c-diindium trioxide, Hf_In–Fᵢ complex / HSE06 hybrid DFT (remark: Hf_In–F_i can rearrange into a lower defect; F_i can rearrange into a lower defect) / binding energy Eb (Fermi level in the middle of the gap, positive = bound): 0.76 eV / binding energy Eb (Fermi level at the conduction band minimum, positive = bound): 0.76 eV / binding energy Eb (neutral defects, positive = bound): 2.38 eV
La5Si3O13 (space group P63/m), (10-11) surface, ending in half a plane of O over La, O, half a plane of O and LaSiO / r2SCAN meta-GGA / isotropic part of the surface stress tensor (positive for tension): 0.9 N/m
MoDyO₄Cl (space group C2/m), Mo_Dy, in the growth limit that most favours this defect / r²SCAN with HSE06 band edges / E_f(q = -3, EF = E_VBM): 13.81 eV
BaSr3O4 (space group Cmmm), interstitial O / HSE06 hybrid DFT (remark: further charges may be stable) / charge-state transition level (0/2-) referenced to the VBM: 2.67 eV / charge-state transition level (0/2-) under the CBM: 1.50 eV
ThSrBr₆ (space group Pmma), La_Sr / r²SCAN+rVV10 with HSE06 band edges (remark: further charges may be stable; Its formation energy is below zero at every Fermi level, so either the crystal takes up this defect in bulk, or a competing phase that would limit it isn't listed) / charge-state transition level (+/0) referenced to the VBM: 3.16 eV / charge-state transition level (+/0) under the CBM: 0.65 eV
alpha-dicobalt silicide, dilute limit of Pt doping / r2SCAN meta-GGA (remark: it replaces Co; with a chemical potential of 0.0 eV for the replaced atom) / solution energy referenced to the solute's elemental chemical potential: -0.19 eV
beta-calcium tetraborate, C_O, 4b site (0.23, 0.86, 0.66) / r²SCAN with HSE06 band edges (remark: further charges may be stable) / unpaired electron count at charge +4: 0.00 / unpaired electron count at charge +2: 0.00 / unpaired electron count at charge +1: 1 / unpaired electron count at charge 0: 0.00 / unpaired electron count at charge -1: 1 / unpaired electron count at charge -2: 0.00
Ag2PO3F (space group C2/c), Cl on O's site, site 8f at 0.15 0.15 0.11 / HSE06 hybrid DFT / charge-state transition level (+/-) referenced to the VBM: 2.18 eV / charge-state transition level (+/-) under the CBM: 0.49 eV